DFT results

* Gd2RbCsSe4 [#10]: DFT-HSE06 largest on-site spin moment 6.872 Bohr magnetons
* Y2O2BrI [#99], substitutional tellurium impurity at the bromine site (Te_Br), sublattice concentration 1/4: r2SCAN+rVV10 (remark: doubtful: differences from other cells or methods may come from unequal k-meshes, smearings or other settings) largest on-site spin moment 0.641 Bohr magnetons
* Co2Ge3O8(100) surface [#12], film thickness 14.3 Å: r2SCAN+rVV10 largest on-site spin moment 2.603 Bohr magnetons
* SnFeNbLi(110) surface [#216], film thickness 6.5 Å: DFT-r2SCAN largest on-site spin moment 2.432 Bohr magnetons